Computed values

At the r2SCAN on HSE06 geometries level, B on Si's site next to interstitial Cu in alpha-quartz SiO2 (P3221) (charge +1, spin 1/2, about C1 symmetry, nucleus: Cu with 3 O at 1.84 to 2.00 Å and 1 B at 2.53 Å, part of the defect and with the most spin) (remark: transition-metal guests' couplings missed their lab check; the orbital term is left out, and may be large) shows a ⁶³Cu anisotropic hyperfine constant b (A∥ = a + 2b) of -234 MHz.
At the HSE06 level, a Cu substitutional in diamond (C) (charge 0, spin 3/2, about Td symmetry, nucleus: Cu with 4 C at 1.79 Å, part of the defect and with the most spin) (remark: transition-metal guests' couplings missed their lab check; the orbital term is left out, and may be large) shows a ⁶³Cu anisotropic hyperfine constant b (A∥ = a + 2b) of 0.00 MHz.